Computed values

crystal  method  relative energy (starting structure = 0) [eV]
Si: silicon with 1 C, 1 F and 1 H added, and 3 Si removed, in charge state −1, structure c8541a  DFT (r2SCAN)  -0.60
Ge: the Ge(001) surface with 1 O, 2 P and 2 H added, structure 0859b0  Ours   (PBEsol)  -1.18
In2O3: In2O3 with 1 F and 2 H added, structure 25fe9a  Ours   (PBEsol)  -0.23
HfO2: the (−111) surface of monoclinic HfO2 with 2 F and 2 H added, and 1 O removed, structure 9c7f90  Ours   (PBEsol)  -2.38
SiC: 4H-SiC with 2 O and 1 H added, structure 51ed61  Ours   (PBEsol)  -0.60
Cu: the Cu(111) surface with 1 Cl, 2 O and 1 H added, structure 8c61b6  Ours   (PBEsol)  -0.69
Al2O3: α-Al2O3 with 1 Hf, 2 O and 1 H added, and 1 Al removed, in charge state +2, structure aacaf9  Ours   (PBEsol)  -1.21
SiO2: α-quartz with 3 Ge and 1 O added, and 3 Si removed, in charge state −2, structure 90302f  Ours   (PBEsol)  -0.62